Computed values

N12-SX run on ordered Al0.5Ga0.5PTe2Se2 [P1, triclinic] (remark: doubtful: it includes the strain energy of another functional's geometry) finished: energy relative to the composition-weighted average of AlPTe2Se2 and GaPTe2Se2 in their P1 forms = -0.031 meV per atom